CF3 adsorbed on Rh(111) precovered with 4.0 CO per nm², 1.01 nm² cell
functional: rev-vdW-DF2
remark: this method missed its lab check on clean surfaces
formation energy referenced to gas-phase HF, CH4 and H2: 2.20 eV
shift in adsorption energy vs. the clean surface (positive if weaker): 0.10 eV

Ru(cyclo-CCHCHCHCH)(C2H5)(CO)2 adsorbed on the Ru(0001) surface
functional: r2SCAN+rVV10//rev-vdW-DF2
remark: the same calculation in rev-vdW-DF2 missed its lab check; a ligand is bound by another atom than usual
formation energy taking Ru(s), CH4(g), H2O(g) and H2(g) as the reference states: 8.20 eV

O2 molecule at an interstitial site in amorphous InGaZnO with an In:Ga:Zn ratio of 10:1:1, void-adjacent site average, EF = E_CBM, vs. O2(g)
functional: DD-PBE0
remark: a learned potential made the glass; not checked against measurements, and a related check on crystals missed; without dispersion
formation energy in charge state 0: 1.23 eV
formation energy in charge state -1: 0.60 eV
formation energy in charge state -2: -0.09 eV

O interstitial in amorphous In-Ga-Zn-O (In:Ga:Zn = 1:2:1), at a site where it rests at charge 0 as a peroxide ion, with O bonded to Zn at 2.04 Å, Zn at 2.04 Å, Zn at 2.05 Å, and O bonded to Ga at 2.01 Å, In at 2.20 Å, Fermi level at the conduction band minimum, against ½O2
functional: DFT-HSE06
remark: a learned potential made the glass; not checked against measurements, and a related check on crystals missed; a single hole may be bound too weakly; one site in one model
formation energy in charge state -1: 0.17 eV